Formula  Case  Method  Remark  Result
the aqueous oxidation of the Ge-Si bond of GeH2(OH)-SiH3 (a cluster model of SiGe) by H2SO5  3 further explicit waters, etchant at 1 mol/L, its parts already together, multistep oxidation  LC-ωPBE-D3(BJ)/SMD//B3LYP-D4  this method missed its lab check  complexation free energy at 25 °C (reactant complex minus separated reactants) 9.8 kJ/mol; Gibbs free energy of the intermediate (bond intact) relative to the separated reactants at 25 °C 78.0 kJ/mol; Gibbs energy of the second transition state relative to the separated reactants (Ge-O forms, Ge-Si breaks, O-O breaks and H transfer, 25 °C) 99.3 kJ/mol; Gibbs free energy change from the separated reactants to the product complex at 25 °C -449.3 kJ/mol
Si–H bond of SiH₂(GeH₃)–H, a SiGe cluster model, cleaved by HF with H₃O⁺ in water  3 extra explicit H2O, [preassociated etchant] = 1 M, direct route, no adduct  ωB97M-V/C-PCM//B3LYP-D4  this method missed its lab check  complexation free energy at 25 °C (reactant complex minus separated reactants) 44.7 kJ/mol; transition-state Gibbs energy with respect to the separated reactants at 25 °C (Si-F bond forming, Si-H bond breaking, 3 hydrogen transfers) 111.2 kJ/mol; Gibbs free energy change from the separated reactants to the product complex at 25 °C -40.2 kJ/mol